DFT results

With HSE06 (partly with r²SCAN force constants) + T-matrix and Boltzmann transport, we obtain for the point defect O_{P} in cubic BP (charge state +1, free-carrier scattering neglected, defect concentration 1 × 10²⁰ cm⁻³, T = 300 K, RTA) (remark: the same calculation in r2SCAN missed its lab check on dopants that give free carriers) an upper cutoff frequency for 50% of the cumulative phonon thermal conductivity of 3.6 THz and a mean free path below which phonons carry 50% of the heat of 740 nm.

With PBEsol (partly with r²SCAN force constants) + T-matrix and Boltzmann transport, we obtain for the point defect Mg_{Zr} in baddeleyite (ZrO₂) (charge state -2, free-carrier scattering neglected, defect concentration 1 × 10²⁰ cm⁻³, T = 300 K, RTA) (remark: the same calculation in r2SCAN missed its lab check on dopants that give free carriers; the defect's scattering is probably a little low; the host's anharmonic force constants fit less well than usual) an upper cutoff frequency for 50% of the cumulative phonon thermal conductivity of 2.7 THz and a mean free path below which phonons carry 50% of the heat of 22 nm.

With r²SCAN + T-matrix and Boltzmann transport, we obtain for W on C's site in 3C-SiC (F-43m) (charge +2, W relaxed off the site, no free-carrier scattering, 1e20 defects/cm³, 300 K, relaxation-time approximation) (remark: this method missed its lab check on dopants that give free carriers; the defect's scattering is probably a little low; may not be converged in the phonon mesh) an upper cutoff frequency for 50% of the cumulative phonon thermal conductivity of 1.9 THz and a mean free path below which phonons carry 50% of the heat of 1000 nm.

With r²SCAN + T-matrix and Boltzmann transport, we obtain for the point defect Ni_{Al} in α-Al₂O₃ (within the relaxation time approximation at 300 K, 1 × 10^20 defects per cm^3, each with charge -1 and 2 unpaired electrons, no scattering by free carriers) (remark: this method missed its lab check on dopants that give free carriers; the defect's scattering is probably a little low; leaves out scattering by the defect's spin or reorientation) an upper cutoff frequency for 50% of the cumulative phonon thermal conductivity of 4.4 THz and a mean free path below which phonons carry 50% of the heat of 58 nm.

With PBEsol (partly with r²SCAN force constants) + T-matrix and Boltzmann transport, we obtain for the point defect Ge_{As} in InAs (charge state -1, free-carrier scattering neglected, defect concentration 1 × 10²⁰ cm⁻³, T = 300 K, RTA) (remark: the same calculation in r2SCAN missed its lab check on dopants that give free carriers; the defect's scattering is probably a little low; the change in the bonds probably reaches beyond the atoms calculated; the host's gap nearly or wholly closes in this functional) an upper cutoff frequency for 50% of the cumulative phonon thermal conductivity of 1.0 THz and a mean free path below which phonons carry 50% of the heat of 330 nm.

Calculations on the point defect Zn_{Ge} in Ge (charge state -2, free-carrier scattering neglected, defect concentration 1 × 10²⁰ cm⁻³, T = 300 K, RTA) with PBEsol (partly with r²SCAN force constants) + T-matrix and Boltzmann transport (remark: the same calculation in r2SCAN missed its lab check on dopants that give free carriers; the host's gap nearly or wholly closes in this functional; sensitive to a small gap between the defect's levels) yield an upper cutoff frequency for 50% of the cumulative phonon thermal conductivity of 1.1 THz and a mean free path below which phonons carry 50% of the heat of 590 nm.

With HSE06 (partly with r²SCAN force constants) + T-matrix and Boltzmann transport, we obtain for the point defect C_{Ga} in GaSb (charge state +1, free-carrier scattering neglected, defect concentration 1 × 10²⁰ cm⁻³, T = 300 K, RTA) (remark: the same calculation in r2SCAN missed its lab check on dopants that give free carriers; the defect's scattering is probably a little low) an upper cutoff frequency for 50% of the cumulative phonon thermal conductivity of 1.1 THz and a mean free path below which phonons carry 50% of the heat of 670 nm.

Calculations on the point defect P_{Al} in AlN (charge state 0, defect concentration 1×10²⁰ cm⁻³, T = 300 K, within the RTA) with HSE06 (partly with r²SCAN force constants) + T-matrix and Boltzmann transport (remark: the same calculation in r2SCAN missed its lab check) yield an upper cutoff frequency for 50% of the cumulative phonon thermal conductivity of 3.9 THz and a mean free path below which phonons carry 50% of the heat of 190 nm.

With r²SCAN + T-matrix and Boltzmann transport, we obtain for V on Si's site in diamond cubic Si (Fd-3m) (charge -1, 2 unpaired electrons, no free-carrier scattering, 1e20 defects/cm³, 300 K, relaxation-time approximation) (remark: this method missed its lab check on dopants that give free carriers; leaves out scattering by the defect's spin or reorientation) an upper cutoff frequency for 50% of the cumulative phonon thermal conductivity of 1.7 THz and a mean free path below which phonons carry 50% of the heat of 1400 nm.

Calculations on the point defect K_{Mg} in MgO (charge state -1, free-carrier scattering neglected, defect concentration 1 × 10²⁰ cm⁻³, T = 300 K, RTA) with r²SCAN + T-matrix and Boltzmann transport (remark: this method missed its lab check on dopants that give free carriers; the defect's scattering is probably a little low) yield an upper cutoff frequency for 50% of the cumulative phonon thermal conductivity of 5.6 THz and a mean free path below which phonons carry 50% of the heat of 36 nm.

With PBEsol (partly with r²SCAN force constants) + T-matrix and Boltzmann transport, we obtain for the point defect As_{Ga} in GaP (charge state 0, defect concentration 1×10²⁰ cm⁻³, T = 300 K, within the RTA) (remark: the same calculation in r2SCAN missed its lab check; from a small supercell, whose images affect the defect strongly; the force constants are rough) an upper cutoff frequency for 50% of the cumulative phonon thermal conductivity of 2.1 THz and a mean free path below which phonons carry 50% of the heat of 120 nm.

With HSE06 (partly with r²SCAN force constants) + T-matrix and Boltzmann transport, we obtain for the point defect Ge_{Ga} in ZnInGaO₄ (R3m, no. 160) (ordered structure, +1 charge state, defect concentration 1×10²⁰ cm⁻³, 300 K, RTA, electron-phonon scattering neglected) (remark: the same calculation in r2SCAN missed its lab check on dopants that give free carriers; the defect's scattering is probably a little low; the real, disordered material conducts heat much less well) an upper cutoff frequency for 50% of the cumulative phonon thermal conductivity of 1.8 THz and a mean free path below which phonons carry 50% of the heat of 180 nm.

Calculations on a Zn-on-B substitution in c-boron nitride (charge -1, no free-carrier scattering, 1e20 defects/cm³, 300 K, relaxation-time approximation) with PBEsol (partly with r²SCAN force constants) + T-matrix and Boltzmann transport (remark: the same calculation in r2SCAN missed its lab check on dopants that give free carriers; the defect's scattering is probably a little low) yield an upper cutoff frequency for 50% of the cumulative phonon thermal conductivity of 11 THz and a mean free path below which phonons carry 50% of the heat of 92 nm.

With HSE06 (partly with r²SCAN force constants) + T-matrix and Boltzmann transport, we obtain for the point defect Mg_{B} in c-BAs (charge state -1, free-carrier scattering neglected, defect concentration 1 × 10²⁰ cm⁻³, T = 300 K, RTA) (remark: the same calculation in r2SCAN missed its lab check on dopants that give free carriers) an upper cutoff frequency for 50% of the cumulative phonon thermal conductivity of 2.4 THz and a mean free path below which phonons carry 50% of the heat of 380 nm.

Calculations on the point defect Cr_{Si} in beta-Si₃N₄ (neutral charge state, spin moment 2 μB, defect density 1×10²⁰ cm⁻³, within the RTA at 300 K) with r²SCAN + T-matrix and Boltzmann transport (remark: this method missed its lab check; leaves out scattering by the defect's spin or reorientation; this method makes the pure crystal's conductivity far too high) yield an upper cutoff frequency for 50% of the cumulative phonon thermal conductivity of 3.2 THz and a mean free path below which phonons carry 50% of the heat of 420 nm.

Calculations on the point defect Mo_{Sn} in rutile SnO₂ (charge state +2, free-carrier scattering neglected, defect concentration 1 × 10²⁰ cm⁻³, T = 300 K, RTA) with r²SCAN + T-matrix and Boltzmann transport (remark: this method missed its lab check on dopants that give free carriers; the defect's scattering is probably a little low; the change in the bonds probably reaches beyond the atoms calculated) yield an upper cutoff frequency for 50% of the cumulative phonon thermal conductivity of 2.7 THz and a mean free path below which phonons carry 50% of the heat of 67 nm.

Calculations on F on C's site in C (Fd-3m) (charge -1, 2 unpaired electrons, no free-carrier scattering, 1e20 defects/cm³, 300 K, relaxation-time approximation) with HSE06 (partly with r²SCAN force constants) + T-matrix and Boltzmann transport (remark: the same calculation in r2SCAN missed its lab check on dopants that give free carriers; leaves out scattering by the defect's spin or reorientation; from a small supercell, whose images affect the defect strongly) yield an upper cutoff frequency for 50% of the cumulative phonon thermal conductivity of 4.9 THz and a mean free path below which phonons carry 50% of the heat of 2300 nm.

Calculations on V_As in AlAs (charge state +1, free-carrier scattering neglected, defect concentration 1 × 10²⁰ cm⁻³, T = 300 K, RTA) with HSE06 (partly with r²SCAN force constants) + T-matrix and Boltzmann transport (remark: the same calculation in r2SCAN missed its lab check on dopants that give free carriers; the defect's scattering is probably a little low; a lower structure may have been missed; this charge state may not be the stable one; rough, as an atom is too loosely held to be harmonic) yield an upper cutoff frequency for 50% of the cumulative phonon thermal conductivity of 2.5 THz and a mean free path below which phonons carry 50% of the heat of 36 nm.

With HSE06 (partly with r²SCAN force constants) + T-matrix and Boltzmann transport, we obtain for interstitial H in zinc-blende InP (F-43m) (charge +1, no free-carrier scattering, 1e20 defects/cm³, 300 K, relaxation-time approximation) (remark: the same calculation in r2SCAN missed its lab check on dopants that give free carriers; the defect's scattering is probably a little low; rough, as an atom is too loosely held to be harmonic) an upper cutoff frequency for 50% of the cumulative phonon thermal conductivity of 1.4 THz and a mean free path below which phonons carry 50% of the heat of 200 nm.

With PBEsol (partly with r²SCAN force constants) + T-matrix and Boltzmann transport, we obtain for the point defect Sn_{As} in GaAs (charge state -1, free-carrier scattering neglected, defect concentration 1 × 10²⁰ cm⁻³, T = 300 K, RTA) (remark: the same calculation in r2SCAN missed its lab check on dopants that give free carriers; the defect's scattering is probably a little low) an upper cutoff frequency for 50% of the cumulative phonon thermal conductivity of 1.4 THz and a mean free path below which phonons carry 50% of the heat of 220 nm.

Calculations on zinc-blende GeSi (F-43m) (ordered model, 300 K, relaxation-time approximation) with PBEsol (partly with r²SCAN force constants) + Boltzmann transport (3- and 4-phonon and isotope scattering) (remark: the real, disordered material conducts heat much less well) yield an upper cutoff frequency for 10% of the cumulative phonon thermal conductivity of 0.68 THz, an upper cutoff frequency for 50% of the cumulative phonon thermal conductivity of 1.9 THz and an upper cutoff frequency for 90% of the cumulative phonon thermal conductivity of 3.7 THz.

Calculations on Pt on In's site in bixbyite In2O3 (Ia-3) (S6-symmetric In site, charge +1, no free-carrier scattering, 1e20 defects/cm³, 300 K, relaxation-time approximation) with r²SCAN + T-matrix and Boltzmann transport (remark: this method missed its lab check on dopants that give free carriers; the defect's scattering is probably a little low) yield an upper cutoff frequency for 50% of the cumulative phonon thermal conductivity of 1.5 THz and a mean free path below which phonons carry 50% of the heat of 120 nm.

With HSE06 (partly with r²SCAN force constants) + T-matrix and Boltzmann transport, we obtain for the point defect Nb_{Ga} in GaN (charge state +2, free-carrier scattering neglected, defect concentration 1 × 10²⁰ cm⁻³, T = 300 K, RTA) (remark: the same calculation in r2SCAN missed its lab check on dopants that give free carriers; the defect's scattering is probably a little low; from a small supercell, whose images affect the defect strongly) an upper cutoff frequency for 50% of the cumulative phonon thermal conductivity of 2.4 THz and a mean free path below which phonons carry 50% of the heat of 750 nm.

Calculations on the point defect Ti_{Zn} in ZnO (charge state +2, free-carrier scattering neglected, defect concentration 1 × 10²⁰ cm⁻³, T = 300 K, RTA) with r²SCAN + T-matrix and Boltzmann transport (remark: this method missed its lab check on dopants that give free carriers; the defect's scattering is probably a little low) yield an upper cutoff frequency for 50% of the cumulative phonon thermal conductivity of 1.9 THz and a mean free path below which phonons carry 50% of the heat of 120 nm.

With r²SCAN + T-matrix and Boltzmann transport, we obtain for P on O's site in monoclinic HfO2 (P21/c) (threefold O site, charge +5, P relaxed off the site, like an interstitial beside a vacancy, no free-carrier scattering, 1e20 defects/cm³, 300 K, relaxation-time approximation) (remark: this method missed its lab check on dopants that give free carriers; the defect's scattering is probably a little low; the host's anharmonic force constants fit less well than usual) an upper cutoff frequency for 50% of the cumulative phonon thermal conductivity of 2.0 THz and a mean free path below which phonons carry 50% of the heat of 34 nm.